Simulation summary

ZrSnSe4 (P21/m), sheet, 2 layers by rVV10 => electron effective mass m* 0.55 mₑ
MgMn2O8 (P-3m1), sheet, 3 layers by HSEsol => electron effective mass m* 3.37 mₑ
Na2AgAsS4 (I-4) by r²SCAN => electron effective mass m* 1.15 mₑ
BeZn2S3 (Imm2) by GGA-PBEsol => electron effective mass m* 0.23 mₑ
Y2ScAlO6 (R-3) by N12 => electron effective mass m* 1.02 mₑ
WSeO6 (R-3) by r²SCAN => electron effective mass m* 0.83 mₑ
K2Sr2Ge2O7 (P-3) by GGA-PBEsol => electron effective mass m* 0.45 mₑ
AlPTe2Se2 (P1) by GGA-PBEsol => electron effective mass m* 0.57 mₑ
ScInS3 (Cmc21) by TM => electron effective mass m* 1.24 mₑ
Ba4TeSeH4 (Cmmm) by GGA-PBEsol => electron effective mass m* 0.43 mₑ
half-Heusler ZrPdGe by GGA-PBEsol => electron effective mass m* 0.68 mₑ
KIBr2 (R-3m) by N12 => electron effective mass m* 0.72 mₑ
CdSnSCl2 (Cmcm) by rev-vdW-DF2 => electron effective mass m* 0.45 mₑ
PH4Br (P4/nmm) by PBEsol+D3(BJ) => electron effective mass m* 0.45 mₑ
calcium diselenite (CaSe2O5) (C2/c) by BEEF-vdW => electron effective mass m* 2.76 mₑ
Sr3AsSb (Pmmn) by LDA => electron effective mass m* 0.13 mₑ